{"formula": "Na3Ca2EuBiSb2", "sg": "Amm2", "xc": "r²SCAN+rVV10", "magnetic moment [μ_B/atom]": 0.78}
{"formula": "Na2CeCu2S4", "sg": "C2/m", "xc": "r²SCAN + SOC", "SOC-corrected r2SCAN band gap [eV]": 0.25}
{"formula": "Ca16Mg12Zn", "sg": "Cm", "xc": "DFT (r2SCAN)", "⟨q_Bader⟩(Ca) [e]": 1.11, "⟨q_Bader⟩(Mg) [e]": -1.28, "⟨q_Bader⟩(Zn) [e]": -2.32}
{"formula": "Na6CoS4", "sg": "P63mc", "xc": "DFT (r2SCAN)", "number of 3d electrons per cobalt atom in filled states": 7.5, "cobalt 3d band centre (filled states only, valence band top at zero) [eV]": -2.21, "number of 3p electrons per sulfur atom in filled states": 5.3, "sulfur 3p band centre (filled states only, valence band top at zero) [eV]": -2.12}
{"formula": "BaPd5Si3", "sg": "Cmcm, orthorhombic", "xc": "hybrid DFT (HSE06)", "computed Eg [eV]": 0.00}
{"formula": "C11H9NO4", "sg": "P2_1, monoclinic", "xc": "r²SCAN+rVV10", "compression modulus [GPa]": 14}
{"formula": "Ag5BiSe4", "sg": "C2/m, monoclinic", "xc": "DFT (r2SCAN)", "remark": "elastically unstable", "elastic stiffness C46 [GPa]": 2.7}
{"formula": "VMnAs", "sg": "Amm2, orthorhombic", "xc": "DFT (r2SCAN)", "Mn–As nearest-neighbor distance [Å]": 2.37, "V–As nearest-neighbor distance [Å]": 2.55}